formula; space group; case; functional; result
Sc3GaO6; R-3, no. 148; -; Boltzmann equation in the hybrid HSE06; "κC/(κP + κC) at 300 K (phonon BTE, HSE06) 6.55 %; highest-to-lowest directional ratio of lattice thermal conductivity κl at 300 K obtained by solving the BTE with HSE06 1.08; smallest principal value of the lattice thermal conductivity tensor at 300 K (HSE06) 11.7 W m⁻¹ K⁻¹; average phonon linewidth-to-frequency ratio at 300 K from the Boltzmann transport equation with HSE06 1.59 %; average κL at 300 K (HSE06, BTE) 12.33 W m⁻¹ K⁻¹"
Tb3In5S12; P2_1/m, no. 11; (1 0 -1) surface; r²SCAN; surface energy γ 0.49 J/m2
Ti4Cd3; I4/mmm, no. 139; -; GGA-PBEsol; bulk modulus B0 104 GPa
ZrTe; P-6m2; -; r²SCAN; ΔEf -1.03 eV atom⁻¹